Compound; Symmetry; Functional; Static permittivity; observed
HgGeSe; P3m1; r2SCAN and r2SCAN+rVV10; 12.7; -
magnesium gallium telluride (MgGa2Te4); I-4; r2SCAN and r2SCAN+rVV10; 10.3; -
strontium tin vanadium oxide (SrSnVO5); C2/c; r2SCAN+U and HSE06; 15.5; -
gallium chromium hafnium selenide (GaCr3HfSe8); R3m; r2SCAN and PBEsol+U; 15.3; -
Al2CO; I-42d; r2SCAN; 10.7; -
cobalt oxide (CoO); R-3m; r2SCAN+U and HSE06; 13.7; CoO (Fm-3m): static permittivity 13 (295 K, IR reflectance fit)
ScMgON; P4/mmm; r2SCAN; 27.3; -
silver vanadium oxide (AgV2O6); P-1; r2SCAN and HSE06; 19.5; -
ZnPtTeO6; P42nm; r2SCAN; 12.1; -
MnBaB2O5; P21/c; r2SCAN+U and HSE06; 7.7; -
potassium manganese niobium chloride (K2MnNb6Cl18); R-3; r2SCAN+U and HSE06; 9.5; -
AgPtS2O8; C2/m; r2SCAN and HSE06; 7.6; -
titanium oxide (Ti3O5); P2/c; r2SCAN+U and PBEsol+U; 20.2; -
Cu2InBS4; I-4; r2SCAN; 10.3; -
magnesium chromium fluoride (MgCr2F12); P-1; r2SCAN+U+rVV10 and HSE06; 5.3; -
Ba3Ir2O9; R-3c; r2SCAN and HSE06; 16.8; -
yttrium palladium bromide (Y6PdBr10); P-1; r2SCAN and r2SCAN+rVV10; 10.8; -
NbP2S6; P1; r2SCAN+rVV10 and HSE06; 12.7; -
barium iron fluoride (BaFe2F8); C2; r2SCAN+U and HSE06; 9.0; -
lanthanum scandium titanium sulfide (La2ScTiS6); P21/c; r2SCAN and HSE06; 21.7; -
clinopyroxene CrNaGe2O6; -; r2SCAN+U and HSE06; 8.3; -
copper cobalt fluoride (Cu2CoF6); C2/m; r2SCAN+U and HSE06; 7.9; -
Ba2CaWN4; Fddd; r2SCAN; 23.8; -
alpha-TeO2; P41212; r2SCAN; 21.2; static permittivity 23.4 (single crystal, 298 K)